Task: estimate the HSE06@PBE result for MgCdZnO3 [P1] (ordered P1 structure with 69% unlike-atom pairs).
Answer: computed energy gap 2.42 eV

Q: What does PBE give for AsCoO3 [P4mm] (external pressure of 6 GPa)?
A: The computed energy gap is 0.00 eV.

Task: estimate the PBEsol result for HfZr2CrN4 [C2/m] (keeping the HfZr2TiN4 lattice).
Answer: computed energy gap 0.00 eV

Task: estimate the WC result for BaK2S2 [P-3m1] (uniaxially strained by +1% along [11-20], zero transverse strain).
Answer: computed energy gap 2.81 eV

Q: What does HSE06 give for Sc3GaAl2N6 [Amm2]?
A: The computed energy gap is 2.78 eV.

Q: What does RPBE give for γ′-Fe3NiN?
A: The computed energy gap is 0.00 eV.

Q: What does optB88-vdW give for BaMnO3 [R3m]?
A: The computed energy gap is 1.34 eV.

Task: estimate the PBEsol result for LiAsCr4O8 [Imm2].
Answer: computed energy gap 0.79 eV